Calculated properties

Within r²SCAN+rVV10, the reaction [C3H4F3S]* + Ru(tmm)(CO)3 → [C3H4F3S]Ru(tmm)(CO)2* + CO (Ru(tmm)(CO)3 = tricarbonyl(trimethylenemethane)ruthenium) at a full inhibitor layer of CF3C2H4SH (bound by CF3C2H4SH → C3H4SF3* + ½ H2; 5.7 per nm²) on bare Ru(0001) (1.57 nm² cell) (remark: not checked against measurements; from a constrained structure, not a true saddle; its electronic state is in doubt) is found to have a ΔE‡ relative to the separated reactants of 9.07 eV and an activation barrier from the adsorbed state of 9.38 eV.

Within transition-state theory on optB88-vdW//r²SCAN+rVV10, the reaction [C3H7O]* + HfCl4 → Cl* + [C3H7O]HfCl3 at a full inhibitor layer of isopropanol (bound by iPrOH + OH* → C3H7O* + H2O; 5.0 per nm²) on amorphous HfO2 with 6.7 OH per nm² (1.19 nm² cell, gas at 10 Pa) (remark: not checked against measurements; from a constrained structure, not a true saddle; one patch of a glass that a learned potential made; other bonds change too; the top may be a constrained point on the way into the layer; with estimated vibrations) is found to have an Arrhenius activation energy Ea with the adsorbed state as initial state, T = 250 °C of 1.04 eV, a log10 of the rate constant from the adsorbed state in s⁻¹ at 250 °C of 1.6, a log10 of the rate constant of the reverse reaction in s⁻¹ at 250 °C of 1.3 and a lg of the reactive collision probability at the surface at 250 °C of -10.1.

Within optB88-vdW//r²SCAN+rVV10, the reaction [C2H4S2]H* + MoO2Cl2 → [C2H4S2]MoO2Cl* + HCl at a full inhibitor layer of 1,2-ethanedithiol (bound by ethanedithiol → C2H5S2* + ½ H2; 3.4 per nm²) on bare TiN(100) (1.78 nm² cell) (remark: not checked against measurements; the reference layer relaxed to a lower form) is found to have an energy of the separated products relative to the separated reactants of -0.30 eV.

The reaction RuCp2 → Ru(C5H5)* + C5H5* (opening one of the surface's Si-O bonds; RuCp2 = bis(cyclopentadienyl)ruthenium) on amorphous SiO2 with 4.1 Si-CH3 per nm² (1.45 nm² cell, gas at 10 Pa) was studied in transition-state theory on HSE06-D3(BJ)//r²SCAN+rVV10 (remark: r2SCAN+rVV10 missed its lab check on sticking probabilities; may include the release of crowding strain; one patch of a glass that a learned potential made; the product can fall back, so it assumes a further step that takes 1 s; the saddle may be that of another motion; the slab may have a lower form), where its log10 of the site-normalised net rate (s⁻¹) at 150 °C, parallel reactions not considered equals -57.7, its log10 of the site-normalised net rate (s⁻¹) at 250 °C, parallel reactions not considered equals -49.1, its log10 of the site-normalised net rate (s⁻¹) at 350 °C, parallel reactions not considered equals -43.2 and its log10 of the site-normalised net rate (s⁻¹) at 450 °C, parallel reactions not considered equals -39.0.